Calculated properties

DFT (PBE) gives α-Ta a bulk elastic modulus of 195 GPa. Measurements on it find a bulk modulus of 200 GPa (300 K). DFT (PBE) gives Mg₃CTe (Pm3̄m, cubic) (-1.6% biaxial strain in the (001) plane) an atomic volume of 18 Å3/atom. PET-OMAD-S (machine-learned potential) predicts that TiTaAl6 (C2/m) has an atomic volume of 16 Å3/atom. MACE-MPA-0 (machine-learned potential) predicts that ZnSc₂O₄ (Fd3̄m, cubic) has a formation enthalpy of -3.1 eV atom⁻¹.